r2SCAN gives O8Pd6Th (Fm-3m) a magnetic moment per atom of 0.00 μB per atom.
r²SCAN+rVV10 gives ordered Ge0.5Si0.5S2 (P-4m2) a magnetic moment per atom of 0.00 μB per atom.
r²SCAN+rVV10 gives ordered AgSe0.5S0.5 (R-3m) a magnetic moment per atom of 0.00 μB per atom.
r²SCAN+rVV10 predicts that chalcopyrite As2BeSi has a magnetic moment per atom of 0.00 μB per atom.